compound & case & theory & quadrupole coupling eQVzz/h of ¹⁷O [MHz] & net spin on the atom (in its Voronoi cell) [electrons] \\
\hline
monoclinic HfO$_2$ & Mn$_{\mathrm{Hf}}$, charge +2, spin 5/2, about C1 symmetry, nucleus: O with 1 Mn at 1.88 Å and 3 Hf at 2.18 to 2.31 Å, 1.88 Å from the atom with the most spin & r²SCAN on HSE06 geometries & -4.34 & 0.005 \\